Calculated properties

crystal  symmetry  case  method  remark  result
Pca2₁ ZrO2 with 12.5% Ti on the cation sites  -  (111) film at -2% biaxial strain, one quasi-random Zr28Ti4O64 cell, uniform polarization reversal with oxygen crossing the cation planes, through Pbcm  r²SCAN+rVV10  -  mean anion travel with respect to the cation sublattice 0.664 Å; effective charge of an anion over its travel -2.01 e
Ge  Fd-3m, No. 227  cleavage fracture on a (100) plane decorated with Si_Ge substitutional defects, 1.55 Si per nm² or 1 per 4 primitive cells of the plane, neutral cell, cut between atomic planes 1.42 Å apart, with Si on the relaxed surface after cleaving  r²SCAN  -  Bader charge on Si 0.16 e; shortest Si-Ge interatomic distance 2.386 Å; Si height above the topmost host atom -0.92 Å
amorphous indium gallium zinc oxide with an atomic ratio of In:Ga:Zn = 1:4:1  -  O atom (bonded to 1 In, 1 Ga and 1 Zn; 2.64 Å from the defect) at an O vacancy holding two H (charge 0; as two H on metals; the missing O was bonded to 1 In, 1 Ga and 2 Zn; nearest metals Zn at 1.9 Å, Zn at 2.0 Å, In at 2.2 Å, Ga at 2.3 Å and Ga at 3.6 Å)  r²SCAN  such values missed their lab check; a learned potential made the glass; includes a lasting rearrangement of the glass  ¹⁷O NMR quadrupolar coupling parameter C_Q 4.00 MHz; quadrupole asymmetry parameter η 0.33
Si3Ge in the P-4m2 structure with 6.25% substitution of Ge by V (7.5×10²⁰ cm⁻³)  -  ordered alloy, periodic array of neutral dopants, at the undoped r2SCAN lattice, no spin-orbit coupling  TASK on r²SCAN geometries  not checked against measurements  dopant-induced shift of the lowest split conduction-band-edge level in the minority spin channel -0.070 eV; spectral weight of the lowest minority-spin CBM-derived level 53 %; energy shift on doping of the second-lowest component of the split conduction band minimum in the minority-spin channel 0.330 eV; spectral weight of the next-to-lowest minority-spin level formed by the splitting of the bottom of the conduction band 35 %
Si2H6 on the fluorinated rutile SnO2(110) surface carrying 4.7 terminal and 4.7 bridging F atoms per nm²  -  coverage 0.78 per nm², intact  r²SCAN+rVV10  the gap nearly closes, so it's sensitive to the cell and method; at best metastable, as a reacted form is lower in r2SCAN+rVV10  deformation energy of the surface 0.01 eV; E(adsorbate in adsorbed geometry) − E(relaxed free adsorbate) 0.05 eV; interaction energy of the deformed adsorbate and surface -0.42 eV; non-local van der Waals contribution to the adsorption energy -0.23 eV
O vacancy near the amorphous HfO2/amorphous SiO2 interface (model 2)  -  1.8 Å into the amorphous HfO2 from interface 1, total charge 0, reaction: among the atoms of the O vacancy + H2, a step that breaks Hf-O, Hf-O, Hf-H, Hf-H, Hf-O and Hf-O and forms Hf-H, Hf-H, Hf-O and Hf-H  HISS  one path at one site in one model; a more direct path may be much lower; not checked against measurements  forward activation energy 0.58 eV; barrier height for the reverse reaction 1.38 eV
the reaction Ir(cod)(Cp)* → Ir(cyclo[CCHCHCHCH])(cod)* + H* on Ir(100)  -  cod: 1,5-cyclooctadiene  harmonic transition-state theory on rev-vdW-DF2  this method missed its lab check on barriers; an adsorbate's ring lies on the surface, and has nearly left its metal  log₁₀(k_−1/s⁻¹), reverse step, per site with θ = 1 for each reacting adsorbate, T = 300 °C -22.7
α-Al2O3  R-3c  C on O's site next to interstitial H, net spin 0 μB at charge +3 and 1 μB at charge +2, in a metastable form at charge +2  DD-r²SCAN  it has rearranged away from the named sites; one charge is never the lowest (negative U)  trap level E_t − E_v (3+/2+) 3.73 eV; trap depth E_c − E_t (3+/2+) 6.41 eV
H elimination from the CH3CH(CH2)CH3 ligand of Ru(CH3CH(CH2)CH3)Cl(CO)3* to Ru(CH3C(CH2)CH3)Cl(CO)3* + H* on Al/Ru-terminated RuAl(110)  -  -  rev-vdW-DF2  this method puts whole depositions too far uphill; a ligand is bound by another atom than usual  energy of reaction with all species adsorbed separately -0.53 eV
R-type MoSi2N4 bilayer with AbBcBbA BcCaCcB stacking  -  under a vertical pressure of 8 GPa, sites lettered from the bottom, anions in capitals  LDA  not checked against measurements  interlayer distance between facing atomic planes 2.541 Å; electrostatic potential jump from the vacuum below to the vacuum above 387.5 mV; in-plane rigid-layer mode frequency 32.5 cm^-1; layer-breathing mode (LBM) frequency for rigid layers 62.3 cm^-1; electrostatic potential offset Δφ of the upper layer relative to the lower (averaged over atomic positions) 377.6 mV
3C-GaP  -  Te–N defect pair (TeP–NP), charge +1, Cs symmetry, atom: the defect's N, with 4 Ga as neighbours  r²SCAN  -  highest single-atom vibrational wavenumber with all other atoms frozen 500 cm^-1; middle principal Einstein frequency of the atom with the rest of the lattice held fixed 458 cm^-1; Einstein wavenumber along the softest principal axis (all other atoms fixed) 458 cm^-1
antiparallel CaBr2 bilayer (CdI2 structure type) for the AbC AcB-to-AbC BaC sliding transition  -  sites lettered from the bottom, anions in capitals  rev-vdW-DF2  not checked against measurements; sensitive to the choice of valence shells  interlayer E_bind 10.31 meV Å⁻²; interlayer slip barrier 14.38 meV per unit cell; sliding energy barrier per unit area 0.934 meV Å⁻²; interlayer shear strength 196 MPa
reaction Ni(CH2CHCH2)(Cp)* → Ni(CH2CHCH)(Cp)* + H* on Ni/Si-terminated NiSi(111) precovered with 7.8 Ni per nm²  -  1.16 nm² cell  RPBE//rev-vdW-DF2  the barrier may be far too high, as the path may not begin at the reactant's lowest pose; the clean surface was searched harder than the layer; it binds differently on the clean surface  ΔE_TS relative to the clean surface (gas-phase reference for both) -1.59 eV
wurtzite AlN  -  native N interstitial (N_i), net spin 0 μB at charge +3 and 1 μB at charge +2  HSE06  the carrier changes its orbital on the way; from an extrapolated curve; such barriers missed their lab check, and real ones can be far lower  ΔE_b for hole capture, q = +2 (classical, from potential energy curves along the configuration coordinate) 0.35 eV
BaTiO3 (perovskite, 8 f.u.) with Ga-for-Ti substitution (×1) and interstitial H (×1)  -  lowest arrangement found, stress-free, space group P1  r²SCAN+rVV10  not checked against measurements  O-projected weight of the valence band edge 0.99; fraction of Ti character at the bottom of the conduction band 0.91; fraction of O character at the bottom of the conduction band 0.07
gaseous NbCl5(NMe3)⁻  -  doublet, anion of: pentachloro(trimethylamine)niobium  ωB97X-D3(BJ)  -  maximum Hirshfeld N_α − N_β on one Cl atom 0.06; trimethylamine-ligand Hirshfeld spin population 0.02